compound; space group; method; lowest q = 0 optical phonon frequency ν_opt (minus sign if imaginary) [cm⁻¹]
TlGaPAs; Pmm2; PBEsol; 48.21